Computed values

Within r²SCAN, ZrMnFe (Amm2) is found to have a net magnetization of 0.97 μ_B/atom. the Li6Pd2Si(11-20) surface (#166) was studied in r²SCAN, where its surface energy γ equals 0.76 J/m^2.